r²SCAN+rVV10 run on CdPbSSe [P-6m2, no. 187], at 6 GPa finished: computed VBM–CBM gap = 0.00 eV
GGA-PBE run on O₂Si [P6₂22, no. 180], at 2.5 GPa finished: computed VBM–CBM gap = 5.56 eV [expt.: O2Si (phase not stated) at ambient pressure: band gap 9.0 eV (300 K)]
GFN1-xTB (tight binding) run on beta-N₄Si₃ [P6₃/m, no. 176], uniaxial strain ∥ [0001]: +1.6%, transverse dimensions constant finished: computed VBM–CBM gap = 4.94 eV [expt.: unstrained N4Si3 (amorphous): band gap 4.8 eV (photoelectron spectroscopy)]
PBE0@PBE run on wurtzite GaN [P6₃mc, no. 186], -1% biaxial strain parallel to (0001) finished: computed VBM–CBM gap = 3.93 eV [expt.: unstrained GaN (P63mc): band gap 3.4 eV (bulk)]